First-principles data

Hg2Zn2STe3 in Cm, Sb substituting for Zn (next to 4 Te), 1 in 8 / SG4 (remark: doubtful: it includes the strain energy of another functional's geometry) / ΔE$_{sub}$ 2.22 eV
NaBa$_{2}$Ta$_{3}$O$_{9}$ in No. 164, N-on-O substitution (4-fold site), on 1 of 18 sublattice sites / DFT-LDA (remark: doubtful: it includes the strain energy of another functional's geometry) / ΔE$_{sub}$ 2.44 eV